First-principles data

* WB (tungsten monoboride) in #15, iridium at the tungsten position (Ir_W), 1 out of 14: r²SCAN+SOC density of states N(E) averaged over approximately EF ± 0.4 eV 0.365 states/eV per atom
* cubic perovskite barium metastannate, boron at the tin position (B_Sn), 1 out of 8: DFT (r2SCAN) substitutional energy 2.20 eV
* K₂NaSbCl₆ in #146: DFT (r2SCAN) unit-cell parameter a 7.467 Å, lattice parameter c 18.32 Å
* ZnMoN₂ in #194: MACE-MPA-0 (machine-learned potential) (remark: without LO-TO splitting) ω_max(Γ) 583 1/cm
* VCrIrSi in #216: MS2 (remark: doubtful: it includes the strain energy of another functional's geometry) formation energy per atom -0.44 eV per atom
* Ba₂HfOS₃ in #71: hybrid DFT (HSE06) V/N 24.2 Å³/atom
* pseudobrookite-type Sc₂TiO₅, (001) slab, 20.0 Å thick film: hybrid DFT (HSE06) theoretical electronic band gap 4.96 eV
* Sr₂MgGa₃Al₄ in #21, silicon at the gallium position (Si_Ga) (5-fold site), 1 out of 9: DFT (PBEsol) density of states N(E) averaged over approximately EF ± 0.4 eV 0.295 states/eV per atom
* antifluorite magnesium methanide, chlorine at the carbon position (Cl_C), 1 out of 16: DFT (r2SCAN) unit-cell parameter a 5.477 Å, average of the 8 shortest interatomic distances from the doping site 2.648 Å, change in average atomic volume 3.040 %
* Cu₂CdGeS₃Se in #8: hybrid DFT (HSE06) shortest interatomic distance d_min 2.243 Å
* La₂YSb₂ in #127, neutral missing lanthanum atom (v_La), 30 atoms per supercell: DFT (r2SCAN) density of states N(E) averaged over approximately EF ± 0.4 eV 0.739 states/eV per atom
* La3HfBi5 in P63/mcm, Ta substituting for Hf, 1 in 4: hybrid DFT (HSE06) substitutional energy 1.42 eV
* 2H-niobium(IV) sulfide: r²SCAN+D3(BJ) density of states N(E) averaged over approximately EF ± 0.4 eV 0.687 states/eV per atom
* Rb₃MgH₅ in #140, bismuth at the magnesium position (Bi_Mg), 1 out of 4: DFT (PBEsol) net spin magnetic moment per cell 1 Bohr magnetons, maximum spin magnetic moment on a single atom 0.234 Bohr magnetons
* tetragonal silver gallium disulfide, carbon at the gallium position (C_Ga), 1 out of 8: DFT (r2SCAN) substitutional energy 6.15 eV
* Au₂Cu₃Al₂, (001) thin film, thickness ≈ 13 Å, indices referred to the ordered cell, Ga substituted for the outermost Al: DFT (LDA) density of states N(E) averaged over approximately EF ± 0.2 eV 0.390 states/eV per atom